Simulation summary

Task: estimate the HSE06 ΔSCF on r2SCAN+rVV10 geometries result for a C atom (in C2F3O2; bonded to 3 F and C) of the adsorbed product of the step OH* + CF3COOH → O2CCF3* + H2O on amorphous SiO2 with 4.1 OH per nm² (coverage 0.69 per nm²) (remark: its lab check passed, but had no case like this; one small patch, and a learned potential made the glass; the surface is metastable, as it has a lower form; the product may have lower forms).
Answer: core-level C 1s binding energy (from the vacuum level of the adsorbate-free surface, calibrated to one measured line) 298.75 eV

Q: What does r2SCAN ΔSCF on r2SCAN+rVV10 geometries give for a C atom (in C6H16NSi; bonded to 3 H and C; one of 4 alike) of reacted SiH3(NiPr2) (split into C6H16NSi (on O) and H (on Mo)) on O-covered Mo(110) (0.50 ML, threefold sites, 2×1) (coverage 0.89 per nm²) (remark: its lab check passed, but had no case like this; other products may be lower; the hole is probably overscreened in this small cell)?
A: The core-level C 1s binding energy (from the Fermi level, calibrated to one measured line) is 285.34 eV.

Q: What does r2SCAN ΔSCF on r2SCAN+rVV10 geometries give for a C atom (bonded to H, 2 C and Zr; one of 5 alike) of intact adsorbed ZrCp(NMe2)3 on clean Si(100)-p(2×2) with buckled dimers (coverage 0.85 per nm²) (remark: its lab check passed, but had no case like this; partly dissociated, with a bond stretched by over 18%; less sure, as electrons probably drifted into a level that the hole pulls down)?
A: The core-level C 1s binding energy (from the vacuum level of the adsorbate-free surface, calibrated to one measured line) is 290.31 eV.

Q: What does RPBE ΔSCF on r2SCAN+rVV10 geometries give for a C atom (bonded to H, C and N, and to Ru of the surface; one of 2 alike) of intact adsorbed 1,3-dimethylimidazol-2-ylidene on bare Ru(0001) (coverage 0.99 per nm²) (remark: its lab check passed, but had no case like this)?
A: The core-level C 1s binding energy (from the Fermi level, calibrated to one measured line) is 285.26 eV.

Q: What does HSE06 ΔSCF on r2SCAN+rVV10 geometries give for a C atom (in C6H18N3Sn; bonded to 3 H and N; C-N 1.47 Å) of the adsorbed product of the step O-H* + Sn(NMe2)4 → O-Sn(NMe2)3* + HNMe2 on hydroxylated m-HfO2(001) at a bridging OH coverage of 7.6 nm⁻² (coverage 0.95 per nm²) (remark: its lab check passed, but had no case like this; the product may have lower forms)?
A: The core-level C 1s binding energy (from the vacuum level of the adsorbate-free surface, calibrated to one measured line) is 290.57 eV.

Task: estimate the PBEsol ΔSCF on r2SCAN+rVV10 geometries result for a C atom (bonded to 2 H, C and Al; one of 2 alike) of intact adsorbed AlEt3 on bare CoSi2(111), ending in a Si-Co-Si trilayer (coverage 0.91 per nm²) (remark: its lab check passed, but had no case like this; at best metastable, as a reacted form is lower).
Answer: core-level C 1s binding energy (from the Fermi level, calibrated to one measured line) 283.02 eV